Computed values

Q: What does RPBE on rescaled r2SCAN geometries give for a free-standing (111) slab, 3.12 nm thick, of AuAl$_{2}$ intermetallic [Fm$\bar{3}$m] (atomic layers: 27, termination: Al on Au (both faces), unrelaxed first interlayer spacing: 0.87 Å, temperature: 300 K, current direction: [10$\bar{1}$]) (remark: not checked against measurements)?
A: The G$_{ball}$/W (ΔE$_{F}$ = -0.2 eV) is 23.3 G₀/nm, the G$_{ball}$/W (ΔE$_{F}$ = -0.1 eV) is 22.2 G₀/nm, the G$_{ball}$/W (ΔE$_{F}$ = +0.1 eV) is 21.8 G₀/nm and the G$_{ball}$/W (ΔE$_{F}$ = +0.2 eV) is 21.6 G₀/nm.

Q: What does r2SCAN molecular dynamics give for one impact of a neutral 75 eV Ar atom on reconstructed, unterminated β-Si$_{3}$N$_{4}$(0001) slab (perpendicular incidence, aimed at a spot 0.1 Å from the uppermost Si, trajectory missing an Si 0.6 Å below the top by 0.10 Å and an N at the top by 1.66 Å, substrate temperature 0 K, depths below the highest host atom, negative above it) (remark: one trajectory, not a mean)?
A: The distance from the projectile to the nearest atom at 0.7 fs is 3.58 Å, the distance from the projectile to the nearest atom at 4.1 fs is 3.02 Å, the distance from the projectile to the nearest atom at 7.5 fs is 2.48 Å, the distance from the projectile to the nearest atom at 11 fs is 1.84 Å, the distance from the projectile to the nearest atom at 14.7 fs is 1.28 Å and the distance from the projectile to the nearest atom at 15.7 fs is 1.23 Å.

Task: estimate the rev-vdW-DF2 result for the band of the O-H stretch of hydrogen-bonded OH bonded to Si (the highest in wavenumber of 3 such; one mode per cell) at the reacting site after the step O-SiMe3* + Sn(NMe2)4 → O-Sn(NMe2)3* + SiMe3(NMe2) (earlier: SiMe3(NMe2) binds at O-H and loses NMe2 as HNMe2) on α-cristobalite SiO2(101) with 4.9 single silanols per nm² (1.6 nm² cell) (remark: not checked against measurements; the product may have lower forms).
Answer: IR intensity per cell from the dynamic dipole normal to the surface 16 km/mol

Q: What does DFT-r2SCAN give for a C$_{\mathrm{O}}$-Ta$_{\mathrm{Hf}}$ pair in m-HfO$_{2}$ (O site (4 × Hf, 2.14–2.25 Å), q = -1) (remark: such values missed their lab check)?
A: The O 1s E$_{B}$(defective) − E$_{B}$(pristine), initial state only, single atom, 3rd highest value of 3 kinds of site at 2.3 Å from the defect centre is -0.24 eV, the O 1s BE shift vs. defect-free bulk in the initial-state approximation (single atom 2.3 Å from the defect centre, 2nd highest in value of 3 environments at this distance) is -0.14 eV, the O 1s binding energy shift from the defect-free crystal in the initial-state approximation, for one atom 2.3 Å from the defect centre (highest value of 3 site types at this distance) is 0.01 eV, the initial-state ΔBE(O 1s) vs. defect-free crystal (single atom at r = 2.6 Å from defect center) is 0.04 eV, the initial-state ΔBE(O 1s) vs. defect-free crystal (single atom at r = 2.7 Å from defect center) is -0.08 eV and the O 1s binding-energy shift from the defect-free crystal in the initial-state approximation (average of 2 atoms 3.2 Å from the defect center) is -0.23 eV.